Task: estimate the PET-OMat-S (machine-learned potential) result for HfWO4 [No. 12].
Answer: B_0 163 GPa

Q: What does optB88-vdW give for FeTi2Te4 [No. 12] (remark: doubtful: it includes the strain energy of another functional's geometry)?
A: The E_f is -0.5 eV atom⁻¹.